First-principles data

B3LYP-D4/C-PCM gives Int-1 in the hydrolytic cleavage of the Si-N bond of the silicon nitride model Si(OH)3-NHSiH3 by water in solution (4 further explicit waters, in pure water, associative path; at this point: adduct) a d(Si–N) for the bond to the leaving group of 1.974 Å. PBEsol predicts that an isolated W adatom on monolayer WS2 under 1.5% biaxial tensile strain (remark: the same calculation in r2SCAN+rVV10 missed its lab check on metal adatoms; a closer site of lower spin may have been missed; the adatom is metastable, as it's lower once it enters or rearranges the surface) has an adsorption energy relative to the free atom (negative = bound) of -1.947 eV. PBEsol gives vacancies created by randomly removing Al atoms in RuAl (ruthenium aluminide) in Pm-3m (24% Al-site defects, equivalent to 11.8 in every 100 lattice sites, spins initialized ferromagnetically) (remark: relaxed without spin) a typical nearest-neighbor distance d(Al–Al) of 2.80 Å, a typical distance d(Al–Ru) to the closest Ru atom of 2.50 Å and a typical nearest-neighbor distance d(Ru–Ru) of 2.64 Å. r²SCAN on HSE06 geometries predicts that substitutional Be complexed with substitutional Mg in diamond (carbon) (charge -1, spin 1/2, about Cs symmetry, nucleus: C with 4 C at 1.53 to 1.55 Å, 2.38 Å from the atom with the most spin, mean of 2 alike) has a spin density integrated over the atom's Voronoi cell of 0.035 electrons. r²SCAN ΔSCF predicts that an In atom (with a share of the trapped electrons; neighbours O at 2.06, 2.13, 2.15 and 2.45 Å; nearest metal Ga at 2.82 Å; 1.82 Å from the defect) at an O vacancy (charge 0; the missing O was bonded to 2 In and 2 Ga; nearest metals Ga at 1.5 Å, In at 1.8 Å, In at 2.2 Å, Ga at 2.5 Å and Ga at 3.7 Å) in a-InGaO (In:Ga = 1:2) (remark: not checked against measurements; a learned potential made the glass) has an In 3d core-level shift (CLS) from the mean In binding energy in the pristine film of -0.04 eV. r²SCAN+rVV10 gives O-adsorbed Ta(110) (θ = 6.5 O/nm², initially adsorbate-free surface) (0.92 nm^2 surface supercell) (remark: from a provisional projection) an avg. ICOHP (Ta–Ta back bonds, intact), before modification, surface Ta binding 2 added O of -2.38 eV and a mean ICOHP per intact Ta–Ta back bond in the modified surface, surface Ta carrying 2 added O of -1.85 eV. detailed balance with unit sticking on optB88-vdW//rev-vdW-DF2 gives surface-bound HfF4 on (210)-oriented HfSi (silicon termination, axial lengths b < c < a) (remark: the same calculation in rev-vdW-DF2 missed its lab check on binding energies) a log10(k_des/s⁻¹) at 200 °C of -6.9, a log10(k_des/s⁻¹) at 300 °C of -2.7 and a log10(k_des/s⁻¹) at 400 °C of 0.2. harmonic transition-state theory on optB88-vdW//rev-vdW-DF2 predicts that the reaction Si2H6* → SiH3SiH2* + H* on Si-terminated TaSi2(10-12) precovered with 7.9 Br per nm² (1.53 nm² cell) (remark: the same calculation in rev-vdW-DF2 missed its lab check on clean surfaces' barriers; the layer has a lower arrangement that the search missed; the saddle has no imaginary mode on a rigid slab; the surface itself rearranges; the layer rearranges into a higher form than its reference, and a lower one may exist; may include a further rebuilding of the surface; DFT didn't follow the whole path) has a base-10 logarithm of the reaction probability per incident gas molecule at 300 °C, if not blocked by the layer of -11.4. HSE06-D3(BJ)//r²SCAN+rVV10 gives the ligand transfer F* + HBr → Br* + HF, which hands Br to the added Zr atom (originally bonded to 6 F) on β-ZrF4(100) with one added ZrF4 unit (1.54 nm² cell) (remark: not checked against measurements) an energy of the most strongly bound state found relative to the separated reactants of -0.61 eV and an energy of the separated products relative to the most strongly bound state found of 0.78 eV. rev-vdW-DF2 gives the band of the Zn-C stretch of CH2 bonded to C and Zn (one mode per cell) at the reacting site before the step ZnEt* → Zn* + Et* (earlier: ZnEt2 dissociates at its bond to Et) on pristine Ir(111) slab (supercell cross-section 1.0 nm²) an average bond length for the stretching mode of 1.969 Å. r2SCAN predicts that In dissolved in TiSi2 (titanium disilicide) in Cmcm (chemical-potential range limited by precipitation of the pure elements or by vacancies forming spontaneously, without other compounds as competing phases) (remark: this method missed its lab check) has a Q (V_Si mechanism, equilibrium, Ti-rich, from the most stable site) of 0.72 eV and an equilibrium activation energy Q for diffusion via Si vacancies in the Si-rich limit, measured from its lowest-energy site of 1.43 eV. PBEsol ΔSCF on r²SCAN+rVV10 geometries gives an Al atom (in CH3AlCl; bonded to C and Cl, and to 2 O of the surface) of the adsorbed product of the step O-H* + AlMe2Cl → O-AlMeCl* + CH4 on hydroxyl-covered monoclinic ZrO2(-111) with a bridging OH density of 4.5 × 10¹⁴ cm⁻² (areal coverage of 0.75 per square nanometer) (remark: its lab check passed, but had no case like this; its calibration, in a metal, may not carry over; the product may have lower forms) an Al 2p3/2 core ionization energy (relative to the vacuum level of the surface with no adsorbate, calibrated using one experimental peak) of 77.91 eV. r²SCAN+rVV10 predicts that the reaction N-H* + SiH2Cl2 → N-SiH2Cl* + HCl (first ligand exchange) on Si(100)-(2×1):NH2,H with one NH2 and one H per dimer and the NH2 groups aligned along one side of the row (periodic surface cell, 1.18 nm²) (remark: not checked against measurements) has an E_ads of the unreacted molecule (negative = bound) of -0.41 eV. RPBE//rev-vdW-DF2 predicts that the reaction Sc(acac)3* + H* → Sc(acac)2* + Hacac* on Sc/Si-terminated ScSi(010) (axes c < a < b) (Hacac: acetylacetone (enol), acac: acetylacetonate) has an activation energy E_a (reference: reactants adsorbed separately) of 2.80 eV. rev-vdW-DF2 gives the reaction Hf(NH3)F2* → Hf(NH3)F* + F* on Hf/N-terminated HfN(100) a d_TS(Hf-F), breaking bond of 3.58 Å, a magnitude of the TS imaginary frequency with the slab atoms held fixed of 63 1/cm, a Bader charge on the adsorbate in the transition state (net) of -0.57 e and a ZPVE correction to the forward barrier height of -0.01 eV. r²SCAN ΔSCF predicts that an O atom (neighbours Ga at 1.89 Å (which has 4 O), Ga at 1.93 Å (4 O), Ga at 1.95 Å (4 O); 2.32 Å from the defect) at an O vacancy with one H 2.5 Å away (charge +1; as H on metal; the missing O was bonded to 3 Ga; the metals nearest to the vacant site are Ga at 1.8 Å, Ga at 2.2 Å, Ga at 2.3 Å, Zn at 2.8 Å and Ga at 3.1 Å) in a-InGaZnO (In:Ga:Zn = 1:4:1) (remark: not checked against measurements; a learned potential made the glass; without the cell's charged background, about 0.2 eV higher per unit of positive charge) has an O 1s core-level shift (CLS) from the mean O binding energy in the pristine film of 0.65 eV. r²SCAN with a full core hole gives an O atom (neighbours In at 2.10 Å (which has 5 O), In at 2.13 Å (6 O), In at 2.17 Å (6 O), In at 2.55 Å (6 O)) in amorphous In-Ga-Zn oxide (In:Ga:Zn = 5:1:3) (defect-free, quenched sample 5, 1 eV broadening, energy scale calibrated to ZnO's measured peak) (remark: such values missed their lab check; a learned potential made the glass) an O K-edge onset energy (σ = 0.25 Mb) of 531.20 eV, an O K-edge absorption centroid position in the 528–548 eV window of 538.20 eV, a 1st peak energy in O K-XANES (of 3 peaks) of 533.1 eV, an energy of the 2nd of 3 maxima in the oxygen K-edge X-ray absorption spectrum of 539.0 eV and an O K-edge absorption peak energy (3rd of 3 peaks) of 544.0 eV. r²SCAN+rVV10 predicts that the band of the antisymmetric Mo-C stretch of C bonded to Mo and O (mixed with the skeletal bend at C bonded to Mo and O; 2 modes per cell) at the reacting site after the step Mo(CO)6 → Mo(CO)5* + CO* on pristine W(110) slab (supercell cross-section 1.1 nm²) (remark: such values missed their lab check in r2SCAN+rVV10; the product may have lower forms) has a harmonic freq. (intensity-weighted avg.) of 393 1/cm. LAK on r²SCAN geometries gives an O atom (neighbours Zn at 1.95 Å (which has 4 O), In at 2.11 Å (5 O), In at 2.15 Å (5 O); 2.57 Å from the defect) at interstitial H (charge -1; as H on metal; nearest metals In at 1.8 Å, In at 2.3 Å, In at 2.7 Å, In at 3.0 Å and Ga at 3.2 Å) in a-InGaZnO (In:Ga:Zn = 3:1:1) (remark: such values missed their lab check; a learned potential made the glass; usually not the lowest form at this charge) a NQCC C_Q for ¹⁷O of 3.83 MHz and an EFG asymmetry parameter η of 0.87. PBE0-D3(BJ)/SMD//B3LYP-D4 with no outer waters predicts that Ni(H2PO4)2(H2O)4(aq) + H2PO4⁻ = Ni(H2PO4)3(H2O)3⁻ + H2O (ligand, in any protonation state: phosphate) (remark: the same calculation in ωB97M-V/SMD missed its lab check; the method's mean absolute error on like measurements is 10.0 log units) has a log stability constant (log₁₀ K) at 25 °C of 3.6. B3LYP-D4/C-PCM with 12 explicit outer waters gives aqueous [RuO3(C2H5NO2)(H2O)] (trigonal bipyramidal, triplet, ligand bound by 1 amine N, protonated at carboxyl O; ligand, in any protonation state: glycinate) an average distance from ruthenium to the coordinated amino nitrogen of 2.095 Å, a mean distance from ruthenium to its oxo oxygen atoms of 1.746 Å, a mean bond length ⟨Ru–O_w⟩ of 2.116 Å, a number of hydrogen bonds donated to outer-sphere water molecules of 4 and a n_HB accepted from outer-shell waters of 6. HSE06 on r²SCAN geometries gives a Ga atom (bonded to 4 O at 1.82 to 1.88 Å) (the 2nd highest in coupling of 3 such) in a-GaZnO (Ga:Zn = 1:1) (defect-free, melt-quenched sample 4) (remark: such values missed their lab check; a learned potential made the glass) a ⁷¹Ga QCC (C_Q) of 11.5 MHz. r²SCAN+rVV10 predicts that the band of the antisymmetric N-C stretch of CH3 bonded to N (one mode per cell) at the reacting site after the step SiMe3(NMe2) → SiMe3* + NMe2* on clean p(2×2)-reconstructed Ge(100) surface with asymmetric dimers (supercell cross-section 1.3 nm²) (remark: the product may have lower forms) has a harmonic wavenumber of 1180 1/cm and a harmonic wavenumber after deuteration (H → D) of 1171 1/cm. r2SCAN predicts that AlAs in F-43m (under a constant hydrostatic pressure of 8 GPa, in tension along [100], other stresses relaxed, stress and strain counted from the hydrostatic state) has a d(Al–As) of the most stretched bond at tensile strain ε = 12.5% of 2.430 Å, a d(Al–As) of the most stretched bond at tensile strain ε = 15% of 2.443 Å, a d(Al–As) of the most stretched bond at tensile strain ε = 17.5% of 2.458 Å and a d(Al–As) of the most stretched bond at tensile strain ε = 20% of 2.474 Å.